DFT results

orthorhombic ordered In1.5Ga0.5Br3 in Cmc21 by r2SCAN+rVV10 -> electric field gradient (EFG) Vzz at gallium nuclei 1.79 ×10²¹ V/m², asymmetry parameter of the electric field gradient at Ga 0.89, magnitude of the Ga quadrupole coupling constant 7.39 MHz, position of the highest-frequency peak in the gallium NQR spectrum 4.16 MHz
monoclinic C3Cr2Ho2 in C2/m by r2SCAN -> electric field gradient (EFG) Vzz at chromium nuclei 1.33 ×10²¹ V/m², asymmetry parameter of the electric field gradient at Cr 0.12, magnitude of the Cr quadrupole coupling constant 4.82 MHz, position of the highest-frequency peak in the chromium NQR spectrum 2.42 MHz
triclinic BrCl8Pu2 in P-1 by r2SCAN+rVV10 -> electric field gradient (EFG) Vzz at bromine nuclei 48.1 ×10²¹ V/m², asymmetry parameter of the electric field gradient at Br 0.75, magnitude of the Br quadrupole coupling constant 359 MHz, position of the highest-frequency peak in the bromine NQR spectrum 196 MHz
Pd6BP in R-3 by r2SCAN -> electric field gradient (EFG) Vzz at boron nuclei 0.14 ×10²¹ V/m², asymmetry parameter of the electric field gradient at B 0.00, magnitude of the B quadrupole coupling constant 0.140 MHz, position of the highest-frequency peak in the boron NQR spectrum 0.070 MHz, electric field gradient (EFG) Vzz at phosphorus nuclei 2.34 ×10²¹ V/m², asymmetry parameter of the electric field gradient at P 0.00
monoclinic Ba2N3Nb in C2/c by r2SCAN -> electric field gradient (EFG) Vzz at niobium nuclei -3.75 ×10²¹ V/m², asymmetry parameter of the electric field gradient at Nb 0.73, magnitude of the Nb quadrupole coupling constant 29.0 MHz, position of the highest-frequency peak in the niobium NQR spectrum 4.62 MHz
monoclinic ordered Cs0.5K0.5NO3 in C2/c by r2SCAN -> electric field gradient (EFG) Vzz at cesium nuclei -2.57 ×10²¹ V/m², asymmetry parameter of the electric field gradient at Cs 0.67, magnitude of the Cs quadrupole coupling constant 0.213 MHz, position of the highest-frequency peak in the cesium NQR spectrum 0.043 MHz, electric field gradient (EFG) Vzz at potassium nuclei -0.81 ×10²¹ V/m², asymmetry parameter of the electric field gradient at K 0.59
La3CoPt in P21/c by r2SCAN -> electric field gradient (EFG) Vzz at cobalt nuclei 7.43 ×10²¹ V/m², asymmetry parameter of the electric field gradient at Co 0.81, magnitude of the Co quadrupole coupling constant 75.5 MHz, position of the highest-frequency peak in the cobalt NQR spectrum 15.0 MHz
monoclinic Au3BiSn in P21/c by r2SCAN -> electric field gradient (EFG) Vzz at tin nuclei -6.62 ×10²¹ V/m², asymmetry parameter of the electric field gradient at Sn 0.36, electric field gradient (EFG) Vzz at bismuth nuclei 10.1 ×10²¹ V/m², asymmetry parameter of the electric field gradient at Bi 0.95, magnitude of the Bi quadrupole coupling constant 103 MHz, position of the highest-frequency peak in the bismuth NQR spectrum 15.8 MHz
rhombohedral AsBa8Pt3 in R-3m by r2SCAN+rVV10 -> electric field gradient (EFG) Vzz at arsenic nuclei 3.57 ×10²¹ V/m², asymmetry parameter of the electric field gradient at As 0.00, magnitude of the As quadrupole coupling constant 26.8 MHz, position of the highest-frequency peak in the arsenic NQR spectrum 13.4 MHz
tetragonal ordered CaIn0.5Ga0.5 in P4/mmm by r2SCAN -> electric field gradient (EFG) Vzz at calcium nuclei 0.10 ×10²¹ V/m², asymmetry parameter of the electric field gradient at Ca 0.00, magnitude of the Ca quadrupole coupling constant 0.102 MHz, position of the highest-frequency peak in the calcium NQR spectrum 0.022 MHz, electric field gradient (EFG) Vzz at indium nuclei -2.29 ×10²¹ V/m², asymmetry parameter of the electric field gradient at In 0.00
FeAsP in P21/c by r2SCAN -> electric field gradient (EFG) Vzz at phosphorus nuclei -8.24 ×10²¹ V/m², asymmetry parameter of the electric field gradient at P 0.38
monoclinic ordered CaHf0.5Zr0.5P2 in P2/m by r2SCAN -> electric field gradient (EFG) Vzz at hafnium nuclei -4.26 ×10²¹ V/m², asymmetry parameter of the electric field gradient at Hf 0.06, magnitude of the Hf quadrupole coupling constant 347 MHz, position of the highest-frequency peak in the hafnium NQR spectrum 74.3 MHz, electric field gradient (EFG) Vzz at zirconium nuclei -1.82 ×10²¹ V/m², asymmetry parameter of the electric field gradient at Zr 0.02
triclinic Cl6CoMnTl in P1 by r2SCAN+U+rVV10 -> electric field gradient (EFG) Vzz at manganese nuclei -3.10 ×10²¹ V/m², asymmetry parameter of the electric field gradient at Mn 0.28, magnitude of the Mn quadrupole coupling constant 24.7 MHz, position of the highest-frequency peak in the manganese NQR spectrum 7.30 MHz
Ag2Zn2Al in C2/c by r2SCAN -> electric field gradient (EFG) Vzz at aluminum nuclei -0.72 ×10²¹ V/m², asymmetry parameter of the electric field gradient at Al 0.98, magnitude of the Al quadrupole coupling constant 2.55 MHz, position of the highest-frequency peak in the aluminum NQR spectrum 0.679 MHz
hexagonal CuHf3Ni2Zn3 in P-62m by r2SCAN -> electric field gradient (EFG) Vzz at zinc nuclei -2.90 ×10²¹ V/m², asymmetry parameter of the electric field gradient at Zn 0.59, magnitude of the Zn quadrupole coupling constant 8.54 MHz, position of the highest-frequency peak in the zinc NQR spectrum 2.42 MHz
Cu2MgO4 in Pbcm by r2SCAN -> electric field gradient (EFG) Vzz at copper nuclei -13.0 ×10²¹ V/m², asymmetry parameter of the electric field gradient at Cu 0.09, magnitude of the Cu quadrupole coupling constant 69.0 MHz, position of the highest-frequency peak in the copper NQR spectrum 34.5 MHz, electric field gradient (EFG) Vzz at magnesium nuclei 1.28 ×10²¹ V/m², asymmetry parameter of the electric field gradient at Mg 0.93